| Formula | Space group | Case | experiment | Theory | Result |
|---|---|---|---|---|---|
| Zn<sub>2</sub>V<sub>3</sub>N | P4<sub>1</sub>32 | - | - | r²SCAN | mass density 7.13 g cm⁻³; energy above the lowest-energy combination of other phases -40 meV/atom; cohesion energy 4.27 eV per atom; DOS at E<sub>F</sub> 0.27 per eV per atom |
| Al<sub>3</sub>CdCuSb<sub>2</sub>Te<sub>3</sub> | Imm2 | temperature: 300 | - | Boltzmann equation in r2SCAN+rVV10 | average κ<sub>L</sub> at 300 K (BTE, r2SCAN) 4.23 W/m-K; minimum over directions of the lattice thermal conductivity (LTC) at 300 K using r²SCAN with a dispersion correction 2.23 W/m-K; lattice thermal conductivity anisotropy κ<sub>max</sub>/κ<sub>min</sub> at 300 K (dispersion-corrected r2SCAN) 2.4; mode-averaged phonon linewidth normalized by frequency at 300 K in r2SCAN with van der Waals corrections 1.5 %; Wigner coherence term as a fraction of the total lattice thermal conductivity at 300 K (r2SCAN, Boltzmann transport) 1.65 % |
| Mo<sub>2</sub>Ti<sub>3</sub>ScC<sub>6</sub> | R-3m | - | - | r²SCAN | mass density 6.01 g cm⁻³; energy above the lowest-energy combination of other phases 11 meV/atom; cohesion energy 6.95 eV per atom; DOS at E<sub>F</sub> 0.37 per eV per atom |
| ordered AlSb<sub>0.25</sub>As<sub>0.75</sub> | Pmn2<sub>1</sub> | (230) surface plane | - | r2SCAN+rVV10 | surface energy per unit area 0.8 J m⁻² |
| MoNb<sub>2</sub>O<sub>8</sub> | Cmm2 | - | - | DD-r2SCANH with spin-orbit coupling | DD-r2SCANH minimum direct gap minus fundamental gap 0.10 eV |
| ordered Hg<sub>0.25</sub>Zn<sub>0.75</sub>Te | I-42m | - | - | r2SCAN+rVV10 | formation enthalpy -0.4 eV per atom |
| TiSiSe | P4/nmm | - | - | r2SCAN+rVV10 | mass density 5.28 g cm⁻³; energy above the lowest-energy combination of other phases -14 meV/atom; cohesion energy 5.12 eV per atom; DOS at E<sub>F</sub> 0.13 per eV per atom |
| Sb3Te | R-3m | - | - | r²SCAN | mass density 6.75 g cm⁻³; energy above the lowest-energy combination of other phases 88 meV/atom; cohesion energy 2.44 eV per atom; DOS at E<sub>F</sub> 0.545 per eV per atom |
| VTc4Si3 | I4/mcm | (101) surface | - | r²SCAN | surface energy per unit area 2.3 J m⁻² |
| NbAlMnO<sub>5</sub> | P-1 | - | - | r2SCAN+U | shear modulus G 59 GPa; modulus of elasticity 153 GPa |
| 1T-zirconium ditelluride | P-3m1 | (0001) surface plane | - | r2SCAN+D4 | work function 5.0 eV |
| IrLaCa<sub>3</sub> | P4/mmm | - | - | r²SCAN | width of the spectral range with hyperbolic behavior 0.00 eV; metric chroma (C*) 7; CIE L* 78; a* (+ red, − green) 2; b* 7; lowest principal plasma energy 2.91 eV |
| Sn4Ge4SeS7 | P21 | - | - | rev-vdW-DF2 | calculated E<sub>g</sub> 0.8 eV |
| ordered Ge<sub>0.5</sub>Si<sub>0.5</sub>B<sub>19</sub>As<sub>19</sub> | P3 | - | - | Boltzmann equation in r2SCAN | mean fractional phonon linewidth at T = 300 K from r²SCAN Boltzmann transport calculations 0.05 % |
| P2O5 | C2/c | - | P2O5 (amorphous): optical gap 8.6 eV (UV absorption edge) | PBE0 | calculated E<sub>g</sub> 7.6 eV |
| NaSnCl<sub>3</sub> (sodium tin trichloride) | R3c | - | - | r2SCAN+rVV10 | magnetic moment 0.0 Bohr magnetons per atom |
| Sc<sub>4</sub>Ba<sub>3</sub>O<sub>9</sub> | R-3 | - | - | r²SCAN | clamped-ion permittivity ε<sub>∞</sub> computed with the r2SCAN functional 4.33 |
| PtPdS<sub>2</sub> | Pmna | - | - | HSE | calculated E<sub>g</sub> 1.3 eV |
| VTlCl<sub>6</sub> | C2/c | - | - | r2SCAN+rVV10 | calculated E<sub>g</sub> 1.0 eV |
| YAuTe2 | P-421m | - | - | r²SCAN | formation enthalpy -1.0 eV per atom |
| Ag<sub>2</sub>PdLi<sub>2</sub> | R-3m | - | - | r²SCAN | atomic volume 15 Å³/atom |
| antifluorite magnesium silicide | - | - | - | r²SCAN | absorption length at 30.4 nm (TDDFT) 862.9 nm; absorption length at 58.4 nm (TDDFT) 146.2 nm; TDDFT reflectance at 30.4 nm 0.02 %; TDDFT reflectance at 58.4 nm 1.3 % |
| IrB (iridium monoboride) | F-43m | - | - | HSEsol | low-frequency dielectric constant 48 |
| YLu<sub>5</sub>N<sub>4</sub> | R-3m | - | - | r²SCAN | bulk modulus 113 GPa |